Computed values

With LDA, we obtain for polar orthorhombic (Pca21) HfO2 with Y on 6.25% of the cation sites and compensating vacancies on 1.56% of the O sites ((111) film at +3% biaxial strain, one quasi-random Hf30Y2O63 cell, single domain, axis 1 the long one and 3 along the polarization as counted from fluorite) (remark: not checked against measurements) an elastic constant C44 of 77 GPa, an elastic constant C55 of 46 GPa and an elastic constant C66 of 89 GPa.
Calculations on an O atom (bonded to 2 In and 1 Zn; 2.50 Å from the defect) at an O vacancy holding one H (charge +1; as H on metal; the missing O was bonded to 2 In and 2 Ga; nearest metals Ga at 1.9 Å, In at 2.2 Å, Ga at 2.6 Å, In at 2.8 Å and In at 3.5 Å) in a-InGaZnO₄ model prepared by cooling at 270 K/ps with HSE06 on r2SCAN geometries (remark: such values missed their lab check; a learned potential made the glass) yield a quadrupole coupling C_Q of ¹⁷O of 4.79 MHz.
Calculations on Fe substituting for Hf (Fe_Hf) in monoclinic hafnium(IV) oxide (charge -1, spin 5/2, about C1 symmetry, nucleus: Hf with 7 O at 2.02 to 2.26 Å, 3.81 Å from the atom with the most spin) with PBEsol on HSE06 geometries yield a net spin on the atom (in its Voronoi cell) of 0.013 electrons.
Calculations on an O atom (neighbours Ga at 1.82 Å (which has 4 O), Ga at 1.91 Å (6 O), Zn at 2.00 Å (5 O)) in a-InGaZnO (In:Ga:Zn = 1:3:2) (undefected host, quenched structure no. 1) with r²SCAN (remark: not checked against measurements; a learned potential made the glass) yield an initial-state O 1s binding-energy shift (relative to its element's mean in the defect-free film) of -0.28 eV.
With HSE06 on r2SCAN+rVV10 geometries, we obtain for planar-constrained hexagonal h-AlN with 16.7% of the cations replaced by Y (εxx = εyy = -1% referred to the wurtzite phase's (0001) plane, one SQS realization, Al₄₀Y₈N₄₈) (remark: not checked against measurements) an energy relative to the wurtzite film of 456.7 meV per formula unit.
Calculations on gaseous AlCl(OH2)⁺ (doublet, cation of: aquachloroaluminium) with ωB97X-D3(BJ) yield a Al-Cl distance of 2.049 Å, a Al-O distance of 1.900 Å and a Cl-Al-O angle of 103 degrees.
Calculations on anatase-type TiO₂ doped with 1 Ti-site Sc and 1 O-site Cl per 8 formula units (most favorable arrangement found, P1 symmetry, no external stress) with r2SCAN+rVV10 (remark: not checked against measurements; functionals give different space groups) yield a mean bond length of Ti of 1.942 Å, a shortest bond of Ti of 1.824 Å, an effective coordination number of Ti of 5.5, a largest displacement of Ti from its ideal site of 0.22 Å, a mean bond length of Sc of 2.089 Å and a shortest bond of Sc of 2.007 Å.
With rev-vdW-DF2, we obtain for Ni2 cluster adsorbed on monolayer WS₂ (without surface reaction) (remark: the same calculation in r2SCAN+rVV10 missed its lab check) an energy of the heaped or upright form less the flat-lying form of 1.68 eV.
With optB88-vdW//rev-vdW-DF2, we obtain for I atom transfer from adsorbed SiCl₃I to the Si-terminated TaSi₂(101̄2) surface, leaving SiCl₃* (remark: the same calculation in rev-vdW-DF2 missed its lab check) an activation barrier from the adsorbed reactant of 0.30 eV and an energy of the transition state relative to the gas-phase reactant of -0.31 eV.
With r²SCAN, we obtain for niobium monoarsenide in I4₁md, #109 (remark: not checked against measurements) a bulk ballistic conductance per area at 300 K (along [100]) of 0.0505 ×10¹⁵ S/m².
Calculations on S-phase MgCuAl₂ with RPBE (remark: not checked against measurements) yield an electron-phonon coupling constant λ of 0.260, a transport electron-phonon coupling constant λ_tr (along a) of 0.245, a transport electron-phonon coupling constant λ_tr (along b) of 0.245, a transport electron-phonon coupling constant λ_tr (along c) of 0.238 and a logarithmic average phonon energy ω_log of 22.3 meV.
Calculations on 1T-PtSe₂ monolayer, free-standing, with one top-side Se point vacancy and one Ti atom with rev-vdW-DF2 on r2SCAN+rVV10 geometries (remark: not checked against measurements) yield a barrier to pass through the sheet from where it lands (from above) of 2.76 eV and a barrier to pass through the sheet from where it lands (from below) of 0.17 eV.
Calculations on an O atom (bonded to 2 In and 1 Zn; 3.02 Å from the defect) at an O vacancy holding two H (charge +2; as one H on metal and a hydroxyl; the missing O was bonded to 4 In and 1 Zn; nearest metals Zn at 2.0 Å, In at 2.3 Å, In at 2.6 Å, In at 2.7 Å and In at 2.8 Å) in In-Zn-O in the amorphous phase (In:Zn at. ratio 5:1) with LAK on r2SCAN geometries (remark: such values missed their lab check; a learned potential made the glass) yield a quadrupole coupling C_Q of ¹⁷O of 4.55 MHz.
Calculations on the reaction F(g) → F(surface) on silicon (100) surface, initially bare with p(2×2) buckled dimers, with 16.9 × 10¹⁴ F atoms/cm² adsorbed (1.18 nm² slab cell) with HSE06//r2SCAN+rVV10 (remark: r2SCAN+rVV10 missed its lab check on metals; a rebuilt layer, which a real surface needn't reach) yield a mean reaction energy (from zero up to this coverage) of -5.12 eV.
Calculations on the surface reaction SiH₃OC(CH₃)(CHC(CH₃)(O))_ads → acac_ads + SiH₃_ads on Cu(111) (acac: acetylacetonate) with RPBE//rev-vdW-DF2 (remark: a lower, chelated state may have been missed; it probably has a faster way to split; the reactant is unbound in this method, so this means little) yield an activation barrier from the adsorbed reactant of 0.60 eV.
With ωB97M-V//ωB97X-D3(BJ), we obtain for formation of the OH⁻ fragment ion from gas-phase Y(OH)₂⁻ by neutral loss of Y(OH) (remark: not checked against measurements) a dissociation energy at 0 K of 3.90 eV.
With HSE06 ΔSCF on r2SCAN+rVV10 geometries, we obtain for a surface N atom (bonded to H and Al, and to C of the adsorbate; accepting 2 H bonds from N, donating an H bond to N; level with the adsorbate-free surface's top heavy atom; one of 2 alike) beside reacted hexafluorobutadiene (split into C4HF5 (with H from the slab, on N) and F (with no bond to the surface)) on AlN(0001) with NH₂ (θ = 3/4) and NH₃ (θ = 1/4) coadsorbed on separate top-layer Al atoms (1.00 nm⁻² coverage) (remark: its lab check passed, but had no case like this; the slab has an unscreened polarization field; the slab's own field lowers the top's lines by roughly 0.55 eV against the substrate's; other products may be lower) a core-level N 1s binding energy (from the vacuum level of the adsorbate-free surface, calibrated to one measured line) of 401.83 eV and a core-level N 1s binding-energy shift (relative to the substrate's own line) of 1.07 eV.
With rev-vdW-DF2//r2SCAN+rVV10, we obtain for the reconstructed clean β-Ga₂O₃(010) surface after replacement of 0.7 O atoms per nm² with 2 Cl each (1.37 nm² slab cell) (remark: a rebuilt layer, which a real surface needn't reach) a shift of the vacuum level from the unmodified surface (against the potential deep in the slab) of -0.73 eV.
Calculations on the isolated neutral Ne–Cd diatomic system (lowest electronic state found, classical scattering, repulsive part of the potential, vs. center-of-mass energy) with scalar-relativistic r2SCAN (remark: not checked against measurements) yield a momentum-transfer cross section (at 100 eV) of 3.44 Å², a momentum-transfer cross section (at 300 eV) of 1.99 Å², a momentum-transfer cross section (at 1000 eV) of 0.978 Å² and a momentum-transfer cross section (at 3000 eV) of 0.459 Å².
With HSE06 on r2SCAN+rVV10 geometries, we obtain for wurtzite AlN with Ca on 8.33% of the cation sites and Ti on 8.33% of the cation sites ((0001) film at +3% biaxial strain, one quasi-random Al40Ca4Ti4N48 cell) (remark: this method missed its lab check) a calculated band gap (counting any defect levels) of 2.94 eV.
Calculations on an O vacancy with added F near the interface of amorphous HfO2 on amorphous InGaZn4O7 (1.8 Å into the amorphous InGaZn4O7 from interface 1) with HSE06 (remark: one site in one model; a lower structure may be missing; not checked against measurements) yield a passivation reaction energy (negative if exothermic) exchanging atoms with F2 molecules (Fermi level at mid-gap of amorphous InGaZn4O7) of -2.34 eV and a passivation reaction energy (negative if exothermic) from HF, releasing 1/2 H2 (Fermi level at mid-gap of amorphous InGaZn4O7) of 0.57 eV.
Calculations on the asymmetric 41.0° grain boundary (1 -11 7)/(3 -3 1) (Σ57) in CsCl-type NiAl with PBEsol + Landauer transport (remark: the same calculation in r2SCAN missed its lab check on pure metals' clean boundaries; a form of nearly equal energy has another resistance) yield a specific resistance of 0.988 fΩ m², a mean electron reflection probability (incident from the (1 -11 7) grain) of 50.2 %, a mean electron reflection probability (incident from the (3 -3 1) grain) of 51.1 % and a Landauer conductance per area of 0.5123 ×10¹⁵ S/m².
Calculations on the removal of one surface atom as SiF(g) on initially bare Si0.5Ge0.5(100), with buckled dimers (p(2×2)), after adsorbing 3.3 HF per nm² (1.23 nm² slab cell) with rev-vdW-DF2//r2SCAN+rVV10 (remark: not checked against measurements; an upper bound; one random arrangement of the alloy) yield a removal energy (at the easiest site found, with any ligands taken from the surface) of 5.03 eV.
With r2SCAN+rVV10, we obtain for PCl3 adsorbed on bare Ir(111) (coverage 0.98 per nm², intact) (remark: at best metastable, as a reacted form is lower in r2SCAN+rVV10) a net Bader charge on the adsorbate of 0.16 e and a work function change on adsorption of -0.46 eV.
With r2SCAN+rVV10, we obtain for antipolar o-ZrO₂ (Pbca) doped with 12.5 cat.% La and with F on 6.25% of the anion sites (zero pressure, one Zr₂₈La₄O₆₀F₄ SQS) an effective coordination number of La of 7.0, a mean bond length of La of 2.395 Å, an effective coordination number of Zr of 6.7, a mean bond length of Zr of 2.152 Å, an effective coordination number of O of 3.3 and a mean bond length of O of 2.161 Å.
With r²SCAN, we obtain for N on O's site in amorphous In-Ga-Zn oxide (In:Ga:Zn = 3:1:2) (charge -1, as a nitride ion, with N bonded to Ga at 1.84 Å, In at 2.12 Å, Zn at 2.12 Å, In at 2.27 Å) (remark: a learned potential made the glass) a highest harmonic wavenumber of the defect's atoms, with the host held of 733 cm-1 and a Bader charge of that N of -1.53 e.
With r2SCAN+rVV10, we obtain for a Cu adatom on bare GaAs(110) (remark: the adatom is metastable, as it's lower once it enters or rearranges the surface) a distance to the nearest As atom (at its lowest site) of 2.37 Å, a height above the clean surface's outermost atom (at its lowest site) of 0.01 Å, a Bader charge (at its lowest site) of 0.14 e and a magnitude of its Hirshfeld spin moment (at its lowest site) of 0.24 μB.
Calculations on the gas-phase reaction MoCl4(NCMe)2 → MoCl3(NCMe)2 + Cl (NCMe: acetonitrile) with PBE0-D3(BJ) yield a Mo-Cl distance to the leaving ligand in the reactant of 2.331 Å, a total Wiberg-Mayer bond order to the leaving ligand of 0.79, a relaxed force constant of the bond that breaks of 174 N/m, a Bader charge on the leaving ligand in the reactant of -0.56 e and an electronic dissociation energy to unrelaxed fragments of 319 kJ/mol.
Calculations on planar-constrained hexagonal h-ZnO with 25% of the cations replaced by Be (zero pressure, one Zn₃₆Be₁₂O₄₈ SQS) with r2SCAN+rVV10 (remark: not checked against measurements) yield a lattice constant a of 3.211 Å and a lattice constant c of 4.622 Å.
Calculations on the aqueous equilibrium [Cu(H2O)4]⁺ + S2O3²⁻ ⇌ [Cu(S2O3)(H2O)3]⁻ + H2O (ligand, in any protonation state: thiosulfate) with PBE0-D3(BJ)/SMD//B3LYP-D4 with 12 explicit outer waters (remark: the same calculation in ωB97M-V/SMD missed its lab check; the method's mean absolute error on like measurements is 2.2 log units) yield a log10 of the binding constant at 25 °C of 12.8.
With PBEsol, we obtain for wurtzite ZnO doped with 50% Mg on the cation sites ((0001) growth plane, +1% biaxial strain, one quasi-random Zn₂₄Mg₂₄O₄₈ simulation cell, free of domain walls) (remark: the same calculation in r2SCAN+rVV10 missed its lab check) a piezoelectric constant d33,f of a clamped film (along its normal) of 11.30 pm/V.
With r2SCAN+rVV10, we obtain for Zr substituting for Mo (Zr_Mo) in alpha-molybdenum(IV) telluride (remark: the spin is unsure) a unpaired electrons (charge 0) of 2, a unpaired electrons (charge -1) of 1, a unpaired electrons (charge -2) of 0.0, a local moment on the Zr atom (charge 0, in its PAW sphere) of 0.12 μB and a local moment on the Zr atom (charge -1, in its PAW sphere) of 0.06 μB.